[DFT-r2SCAN] Th₂BeAl₂Si (space group Imm2): r2SCAN resistivity of a square wire of width 8 nm at 300 K = 60.8 μΩ cm